Task: estimate the r²SCAN result for Y3Pd5 [Cmcm].
Answer: volume 20 Å³/atom

Q: What does GGA-PBEsol give for Sr2Cu(AsO4)2 [C2/m]?
A: The calculated minimum direct band gap is 0.98 eV.

Q: What does r²SCAN give for Li5Ni2Co3O10 [P-1]?
A: The bulk modulus K is 151 GPa.

Q: What does r²SCAN give for WB6O12 [R-3]?
A: The theoretical density is 2.73 g/cm^3, the E_hull (compound itself excluded from the hull) is 73 meV/atom and the crystal binding energy relative to isolated atoms is 6.59 eV atom⁻¹.

Q: What does RPBE give for the (1 3 2) surface of Cu6Sn5 [C2/c]?
A: The workfunction is 4.2 eV.

Task: estimate the r²SCAN result for CdGeN2 [I-42d].
Answer: total magnetic moment per atom 0.0 μ_B/atom

Q: What does HSE give for TaNb2O7F [Pmmn]?
A: The calculated minimum direct band gap is 4.69 eV.

Task: estimate the r2SCAN+rVV10 result for Nb4C3Sb2 [R-3m].
Answer: total magnetic moment per atom 0.0 μ_B/atom

Task: estimate the r²SCAN result for W22N23 [Cmmm].
Answer: E_f -0.5 eV atom⁻¹

Q: What does r²SCAN give for the (02-21) surface of LiScRh4Ga2 [R-3m]?
A: The γ_surf is 2.0 J/m^2.

Q: What does r²SCAN give for K6Nb5V5O28 [P31m]?
A: The theoretical density is 3.56 g/cm^3 and the crystal binding energy relative to isolated atoms is 5.82 eV atom⁻¹.

Q: What does r²SCAN give for Nd3GdAl4O12 [Pm]?
A: The theoretical density is 7.01 g/cm^3 and the E_hull (compound itself excluded from the hull) is 4 meV/atom.

Q: What does r²SCAN give for an O interstitial defect in ScHf13As14 [P63]?
A: The binding energy Eb of one inserted O atom is 2.10 eV, the ΔV_rel(O_i) is 10.9 Å^3 and the ΔM_tot of the cell on adding one O atom is 0.00 μ_B.

Q: What does r²SCAN give for the (0001) surface of InSn4Sb [R3m]?
A: The γ_surf is 0.2 J/m^2.

Q: What does r2SCAN+rVV10 give for Hf2CuBi2 [I4/mmm]?
A: The E_f is -0.1 eV atom⁻¹.

Q: What does r²SCAN give for Ti2CO [R-3m]?
A: The average surface energy of the equilibrium crystal shape is 1.68 J/m^2, the area fraction of the dominant facet family in the Wulff shape is 83 %, the flatness of the equilibrium crystal shape is 1.19, the degree of elongation of the equilibrium particle shape is 1, the equilibrium morphology sphericity is 0.84 and the energy of formation for a particle 5 nanometres in size is -1.807 eV atom⁻¹.

Task: estimate the r2SCAN+rVV10 result for the (210) surface of La3CSb [Pm-3m].
Answer: workfunction 2.6 eV

Task: estimate the r²SCAN result for CsLaIr4Ge2Si2 [P4/mmm].
Answer: total magnetic moment per atom 0.0 μ_B/atom

Q: What does the study of a defect (r2SCAN, against HSE06's band edges) give for O vacancy in ScAlO3 [C2/m]?
A: The formation energy of V_O at midgap in the O-poor limit is 0.72 eV.

Q: What does r²SCAN give for CuGaHfS4 [P4122]?
A: The volume is 19 Å³/atom.

Task: estimate the r²SCAN result for the (1 0 1) surface of ordered In0.5Ga0.5N [P-4m2] (remark: may be polar).
Answer: γ_surf 1.8 J/m^2

Q: What does r²SCAN give for the (0 0 1) surface of AgInZrF8 [P-1] (remark: may be polar)?
A: The γ_surf is 0.8 J/m^2.

Q: What does HSE give for LiAuF6 [R-3]?
A: The calculated minimum direct band gap is 4.31 eV and the bandgap calculated with spin–orbit coupling (SOC) is 4.28 eV.

Q: What does r2SCAN+rVV10 give for Mg3HfBe2B26 [C2]?
A: The E_f is -0.1 eV atom⁻¹.